DFT results

the gas-phase dissociative electron attachment e⁻ + hmds → (CH3)2SiNSi(CH3)3⁻ + CH3, parent molecule: bis(trimethylsilyl)aminyl radical by r2SCAN-D4//ωB97X-D3(BJ) (remark: not checked against measurements) → thermochemical onset at 0 K 0.93 eV
low-density amorphous InGaZnO4 (4.75 g/cm³), 12 O atoms (those within 4 Å of the defect) at an O vacancy holding two H (charge 0; as two H on metals; the missing O was bonded to 1 In, 1 Ga and 1 Zn; nearest metals Ga at 2.0 Å, Zn at 2.2 Å, In at 2.2 Å, Ga at 3.0 Å and Zn at 3.7 Å) by r2SCAN (remark: not checked against measurements; a learned potential made the glass) → average initial-state O 1s BE shift vs. the same atoms in the defect-free cell -0.01 eV
nitrogen substituting for oxygen in amorphous gallium zinc oxide with Ga:Zn = 1:1, on a threefold O site with Ga (1.80, 1.83 Å) and Zn (1.95 Å) neighbors in the defect-free host, Fermi energy at the conduction band edge, with respect to ½N2 and ½O2 by HISS (remark: a learned potential made the glass; not checked against measurements, and a related check on crystals missed; one site in one model) → ΔEf (charge +1) 6.64 eV, ΔEf (charge -1) 3.62 eV
the reaction Al(CH3)3Cl* → Al(CH3)2Cl* + CH3* on Co(0001) by rev-vdW-DF2 (remark: a reactant or product has no intact minimum) → stretched Al-C bond length in the TS geometry (bond breaking) 2.69 angstrom, ν‡ (magnitude of the imaginary frequency, fixed slab) 7 1/cm, Bader charge on the adsorbate in the transition state (net) -0.19 e, ZPE(TS) − ZPE(reactant state) 0.03 eV
Hf0.5Zr0.5O2 with the monoclinic P21/c structure, Gd acceptors on 6.25% of the cation sublattice, O-site vacancies (1.56%) providing charge compensation, coherent with the (001) plane of the polar phase at 0% biaxial strain, in its own most stable orientation, one SQS supercell (Hf15Zr15Gd2O63) by r2SCAN+rVV10 → average Born effective charge of Gd 3.95 e, average Born effective charge of Hf 5.14 e, average Born effective charge of Zr 5.23 e, average Born effective charge of O -2.59 e
tetragonal (P42/nmc) ZrO2 doped with Y on 6.25% of the cation sites, with compensating vacancies on 1.56% and uncompensated vacancies on 1.56% of the O sites, σ = 0, single SQS configuration, Zr30Y2O62 by LDA (remark: not checked against measurements) → smallest pseudocubic lattice constant 5.042 angstrom, middle pseudocubic lattice parameter 5.052 angstrom, longest pseudocubic lattice parameter 5.094 angstrom
polar orthorhombic (Pca21) HfO2 with Ca on 3.12% of the cation sites and compensating vacancies on 1.56% of the O sites, (001) film at +1% biaxial strain, one quasi-random Hf31CaO63 cell, uniform polarization reversal through the tetragonal structure by PBEsol (remark: not checked against measurements; the tetragonal structure is no minimum here, so the path may pass by others) → ΔEsw (switching barrier) 65.5 meV per formula unit, energy difference between the reversed and initial states at fixed dopant positions 13.3 meV per formula unit, half of the polarisation reversal 2P_s along the c-axis 46.9 μC cm⁻²
nitrogen at a Σ5 coincidence-site-lattice symmetric tilt boundary in fcc Rh, (210) plane and [001] tilt axis, interstitial solute, areal density 3.1 nm⁻² by r2SCAN + Landauer transport (remark: this method missed its lab check on pure metals' clean boundaries; may not be converged) → change in specific resistance relative to the clean grain boundary 0.089 fΩ m², RA 0.398 fΩ m², average probability of electron reflection 48.4 %, Landauer conductance per unit area 1.216 ×10¹⁵ S/m²
wurtzite AlN [P63mc], Ag on Al's site, charge -2, no free-carrier scattering, 1e20 defects/cm³, 300 K, relaxation-time approximation by PBEsol (partly with r2SCAN force constants) + T-matrix and Boltzmann transport (remark: the same calculation in r2SCAN missed its lab check on dopants that give free carriers; the defect's scattering is probably a little low; from a small supercell, whose images affect the defect strongly) → phonon frequency f_50 at 50% of the accumulated κph 5.5 THz, cutoff phonon mean free path for 50% accumulation of κ_lat 77 nm
cubic carbon (C) [Fd-3m], (1 1 0)-oriented surface, slab t = 18.9 Å, (1×1) relaxed, layer spacing at cut d = 1.26 Å, C site 2.35 Å below top atom by r2SCAN → atomic displacement along the outward surface normal from the bulk-truncated position 0.00 angstrom, displacement parallel to the surface from the ideal bulk site 0.00 angstrom, Bader effective charge Q -0.01 e, minimum C-C distance 1.538 angstrom
reaction in which OH⁻ cleaves the B–F bond of [B(OH)F2-F]⁻ dissolved in water, 1 M etchant, +3 explicit H2O, dissociative route by LC-ωPBE-D3(BJ)/SMD//B3LYP-D4 (remark: this method missed its lab check; continuum solvation is poor at so high a charge) → G_rel of the reactant complex (RC) at 25 °C, with the infinitely separated reactants set to zero 39.0 kJ mol⁻¹, Gibbs energy of the first transition state relative to the separated reactants (B-F breaks, 25 °C) 91.8 kJ/mol, free energy of the bond-cleaved intermediate (no replacement group bound) with respect to the isolated reactants at 25 °C 72.8 kJ mol⁻¹, G(TS2) − ΣG(isolated reactants) for the B–O bond-forming step at 25 °C 93.0 kJ mol⁻¹, Gibbs free energy change from the separated reactants to the product complex at 25 °C -2.8 kJ mol⁻¹
SiO2 on Si(001) (model 2), O atom (bonded to 2 Si at 1.64 to 1.65 Å with an angle of 163°; 3.8 Å from the defect's centre; 2.4 Å into the amorphous SiO2 from the interface) at interstitial H (charge +1; 5.4 Å into the amorphous SiO2 from the interface) in a stack by HSE06 ΔSCF (remark: atoms' shifts narrowly missed their lab check; one small model of the interface) → O 1s CLS vs. the same atom with the defect absent 0.63 eV
dissociation of HfO(OH) into Hf(OH) and O in the gas phase by CCSD(T)//ωB97X-D3(BJ) (remark: not checked against measurements) → BDE(0 K) 7.29 eV
reaction Al(CH3CH(CH2)CH3)3* + TiCpCl3* → Al(CH3CH(CH2)CH3)3Cl* + TiCpCl2* on Al-terminated Al3Ti(110) by harmonic transition-state theory on RPBE//rev-vdW-DF2 (remark: only an estimate, as no saddle converged) → lg(kf/s⁻¹) at 200 °C, site-normalised, unit coverages 3.5, lg(kf/s⁻¹) at 300 °C, site-normalised, unit coverages 4.9, lg(kf/s⁻¹) at 400 °C, site-normalised, unit coverages 5.9, log10 of the reverse rate constant in s⁻¹ at 300 °C, per site at unit coverages -1.3
electron-induced cleavage of a free Ge(SiH3)2 molecule into neutral Ge(SiH3), the SiH3⁺ fragment ion and 2 outgoing electrons by r2SCAN-D4//ωB97X-D3(BJ) (remark: not checked against measurements) → thermochemical onset at 0 K 10.71 eV
amorphous Si4O5N2, reaction Si-O + NH3 → Si-NH2 + H-O of one molecule with one Si-O bond, at one 1.67 Å bond picked for a low transition state and for a low product, with the attacked Si bonded to 3 O and 1 N, and the leaving O to 2 Si at an angle of 91° to the bond by rev-vdW-DF2 on r2SCAN+rVV10 geometries (remark: the same calculation in r2SCAN+rVV10 missed its lab check on reaction energies; a learned potential made the glass; other bonds change too) → product-state energy with the free molecule plus empty glass as the zero of energy (negative = more stable) -0.42 eV
unsupported 6-cation-layer ZrO2 (-111) slab cleaved from the monoclinic P21/c phase, bare, doped with 1 La for Zr and 1 interstitial H per 44 Å² cell, dopants in the second cation layer by PBEsol on r2SCAN+rVV10 geometries (remark: the same calculation in r2SCAN+rVV10 missed its lab check) → E_seg vs. slab center (negative favors segregation) -0.080 eV per La
gas-phase dissociative electron attachment e⁻ + InMe2(OSiMe3) → InMe(OSiMe3)⁻ + CH3 by ωB97M-V//ωB97X-D3(BJ) (remark: not checked against measurements) → thermochemical onset at 0 K 0.74 eV
H2O adsorbed at the a-Si3N4 surface with 4.3 nm⁻² NH2 and 4.3 nm⁻² NH, molecular adsorption, coverage 0.86 nm⁻² by HSE06-D3//r2SCAN+rVV10 (remark: not checked against measurements; one small patch, and a learned potential made the glass; the surface is metastable, as it has a lower form) → adsorption energy, negative when adsorption is favourable -0.76 eV
the reaction CoH* → Co* + H* on Co/Si-terminated CoSi(100) by optB88-vdW//rev-vdW-DF2 (remark: the same calculation in rev-vdW-DF2 missed its lab check; the top lies below the separated reactants or products) → activation barrier relative to the adsorbed reactant 0.37 eV
diamond cubic silicon, vanadium at an interstitial site, charge 0, spin 5/2, about Td symmetry, nucleus: V with 10 Si at 2.49 to 2.73 Å, part of the defect and with the most spin by DD-PBE0 on HSE06 geometries (remark: transition-metal guests' couplings missed their lab check; the ground state is unsure; the orbital term is left out, and may be large) → Fermi contact contribution to the ⁵¹V hyperfine coupling -40.2 MHz, vanadium-51 axial hyperfine parameter b (with A∥ = a + 2b) 0.00 MHz
(2×1)-O/Mo(110) with 1/2 ML of O at 3-fold sites, reaction H2 → H* + H* (dissociative adsorption), 1.12 nm² surface cell by r2SCAN+rVV10 → Bader charge of reacting Mo (TS) 0.52 e, Bader charge of reacting O (TS) -1.09 e
reaction TaCl5(g) + 9/2 SiH3N(CH3)2(g) → TaSi2(s) + 9/2 CH3NCH2(g) + 5/2 SiCl2(g) + 9 H2(g) by optB88-vdW//rev-vdW-DF2 (remark: this method missed its lab check, putting depositions too far uphill) → ΔE_elec of reaction 8.92 eV, ΔG_rxn (200 °C, each gas at 1 bar) 1.33 eV, ΔG_rxn (300 °C, each gas at 1 bar) 0.00 eV, ΔG_rxn (400 °C, each gas at 1 bar) -1.35 eV
orthorhombic CaPdPb [Pnma], crystal structure from r2SCAN, cell edges b, a, c in order of increasing length by r2SCAN → ballistic-limit conductance per cross-sectional area, current crossing the (111) plane 0.375 ×10¹⁵ S/m²
gas-phase fragmentation of precursor ion NbCl5(NH3)⁺ to product ion NbCl5⁺ and neutral NH3 by ωB97M-V//ωB97X-D3(BJ) (remark: not checked against measurements) → dissociation energy D_0 1.59 eV
t-Hf0.5Zr0.5O2:La (P42/nmc) with 12.5% La on the cation sublattice and 3.12% charge-compensating V_O on the O sublattice, coherent with the (111) plane of the polar phase at -2% biaxial strain, in its own most stable orientation, one SQS supercell (Hf14Zr14La4O62) by r2SCAN (remark: the same calculation in r2SCAN+rVV10 missed its lab check; the tetragonal cell is distorted, and is tetragonal only on average) → tr(ε^S)/3 (static, relative) 31.8, strain-clamped static relative permittivity normal to the film, c axis at about 55° to the normal 38.1, smallest principal component of the clamped static dielectric tensor 25.6, ε2^S (static, ε1^S ≤ ε2^S ≤ ε3^S, principal values) 28.9, largest principal static dielectric constant at fixed strain 40.8
the gas-phase dissociative electron attachment e⁻ + SiHMeCl → SiHCl⁻ + CH3 by PBE0-D3(BJ)//ωB97X-D3(BJ) (remark: not checked against measurements) → thermochemical onset at 0 K 1.32 eV
the aqueous cleavage of the Si-O bond of Si(OSiH3)(OH)2-OSiH3 (a cluster model of SiO2) by HF, 3 further explicit waters, etchant at 1 mol/L, associative path by ωB97M-V/SMD//B3LYP-D4 (remark: this method missed its lab check; the change with temperature is unreliable) → largest free energy barrier at 80 °C measured from the reactants or any preceding minimum 66.4 kJ mol⁻¹, base-10 logarithm of the per-bond Eyring rate in s⁻¹ at 80 °C and an etchant concentration of 1 mol L⁻¹ 3.0
the reaction cyclo[CCH(O)CH2CH2CCHCH2CH]* → CCHCH2CHCCH2CH2CHO* on Ru(0001) by RPBE//rev-vdW-DF2 → activation barrier relative to the adsorbed reactant 0.45 eV
Zn_i in a-SiCN:H ([H] = 39 at.%), charge state q = +1, lowest-energy site per supercell, averaged over supercells by r2SCAN (remark: this method missed its lab check; the glass is a bond-switching model) → first-neighbour distance of the Zn atom 2.10 angstrom
bare W(110) surface, N atom (in C2H6N; bonded to 2 C, and to 2 W of the surface) of the adsorbed product of the step SiMe3* → SiMe2* + Me* (earlier: SiMe3(NMe2) dissociates at its bond to NMe2), coverage 0.88 × 10¹⁴ cm⁻² by r2SCAN ΔSCF on r2SCAN+rVV10 geometries (remark: its lab check passed, but had no case like this; the product may have lower forms) → N 1s BE (vs. EF, one-point calibration to experiment) 398.60 eV
tetragonal Ta4N3 [I4/mmm], W at an interstitial site (W_i), atomically ordered alloy by RPBE on r2SCAN geometries (remark: not checked against measurements) → solution energy of W relative to bulk W 8.73 eV